r2SCAN+rVV10 with HSE06 band edges run on trigonal GeAs4Te7 [P-3m1], V_As defect, 2d site at (1/3, 2/3, 0.16) finished: acceptor ionization energy (0/-) = 0.00 eV, transition level ε(0/-) measured down from the CBM = 0.51 eV, transition level ε(-/2-) measured from the VBM = 0.00 eV, transition level ε(-/2-) measured down from the CBM = 0.51 eV, transition level ε(2-/3-) measured from the VBM = 0.01 eV, transition level ε(2-/3-) measured down from the CBM = 0.50 eV
r²SCAN run on Nb2InC MAX phase [P63/mmc], (0001) surface, ending in Nb over C and, on the other side, ending in In over Nb finished: average surface energy of the two slab faces = 1.91 J m⁻², mean tensile surface stress τ (in-plane average) = 1.4 N/m
r²SCAN run on hexagonal BaGa4O7(10-11) surface [P6_3/m], terminated by half a plane of O, with Ba (out of BaO2), 2 O (out of BaO2), Ga, Ga, O, half a plane of O and Ga beneath finished: shift of the outer O atoms toward the vacuum, relative to the slab midplane = 0.12 angstrom
HSE run on 4H-carborundum, Si_C–S_C center finished: transition level ε(2+/+) measured from the VBM = 2.60 eV, transition level ε(2+/+) measured down from the CBM = 0.54 eV, transition level ε(+/0) measured from the VBM = 2.76 eV, donor ionization energy (+/0) = 0.38 eV